Calculated properties

According to r2SCAN, ruthenium metal (Ru) (Fm3̄m) (in shear on (001) along [100], other stresses relaxed) has a true shear stress at a shear strain of 1.4% of 3.58 GPa and a true shear stress at a shear strain of 3.5% of 8.97 GPa.